DFT results

HSE06 gives ruthenium at the titanium position (Ru_Ti) in 1T-titanium(IV) sulfide [P-3m1, trigonal] (1 in 9) (remark: doubtful: it includes the strain energy of another functional's geometry) a substitution energy of 3.94 eV.
TM gives calcium at the yttrium position (Ca_Y) in AlB2-type yttrium diboride [P6/mmm, hexagonal] (1 in 8) a substitution energy of 1.73 eV.
MACE-MPA-0 (machine-learned potential) predicts that tungsten at the niobium position (W_Nb) in rhombohedral Nb2Cr3Fe intermetallic [R-3m, rhombohedral] (1 in 8) has a substitution energy of 0.31 eV.
r2SCAN+SOC gives lead at the tantalum position (Pb_Ta) in tetragonal TiTaV2Ge2 (titanium tantalum vanadium germanide) [P4mm, tetragonal] (1 in 4) a substitution energy of 4.39 eV.
r²SCAN predicts that sulfur at the selenium position (S_Se) in tetragonal ordered Mg0.25Cd0.25Zn0.5Se [I-42m, tetragonal] (1 in 16) has a substitution energy of -0.23 eV.
PET-OMAD-S (machine-learned potential) gives germanium at the aluminum position (Ge_Al) (14-fold site) in orthorhombic IrCuAl2 intermetallic [Cmme, orthorhombic] (1 in 24) a substitution energy of 1.41 eV.
r²SCAN predicts that indium at the copper position (In_Cu) in tetragonal Pt2CuAl intermetallic [P4/mmm, tetragonal] (1 in 8) has a substitution energy of 0.29 eV.
rev-vdW-DF2 gives cadmium at the molybdenum position (Cd_Mo) in rhombohedral MoAl5 intermetallic [R-3c, rhombohedral] (1 in 8) (remark: doubtful: it includes the strain energy of another functional's geometry) a substitution energy of 3.26 eV.
SevenNet-l3i5 (machine-learned potential) predicts that lead at the gallium position (Pb_Ga) (next to 4 As) in rhombohedral ordered Ga0.5Al0.5As0.5Sb0.5 [R3m, rhombohedral] (1 in 8) has a substitution energy of 0.81 eV.
HSE06 gives gallium at the silicon position (Ga_Si) in orthorhombic ZrCoSi (zirconium cobalt silicide) [Pnma, orthorhombic] (1 in 8) a substitution energy of 1.11 eV.
PET-OMat-S (machine-learned potential) predicts that bismuth at the antimony position (Bi_Sb) (7-fold site) in monoclinic Ba5Sb4 (barium antimonide) [P2_1/c, monoclinic] (1 in 16) has a substitution energy of 0.35 eV.
SCAN+rVV10 predicts that phosphorus at the carbon position (P_C) in orthorhombic tungsten semicarbide (1 in 8) (remark: doubtful: it includes the strain energy of another functional's geometry) has a substitution energy of 2.36 eV.